Crystal & System & Theory & Remark & Piezoelectric strain coefficient d$_{33}$ [pm/V] & Piezoelectric strain coefficient d$_{31}$ [pm/V] & Piezoelectric strain coefficient d$_{32}$ [pm/V] & Piezoelectric strain coefficient d$_{15}$ [pm/V] & Piezoelectric strain coefficient d$_{24}$ [pm/V] & Effective piezoelectric coefficient d33,f of a clamped film along c [pm/V] \\
\hline
ZrO$_2$:Eu (Pca2₁, 6.25% cation-site substitution, 1.56% of O sites vacant for charge balance) & stress-free, one quasi-random Zr30Eu2O63 cell, single domain, axis 1 the long one and 3 along the polarization as counted from fluorite & DFT-LDA & not checked against measurements & -3.3 & 7.0 & -5.9 & 1.6 & 14.3 & -3.03 \\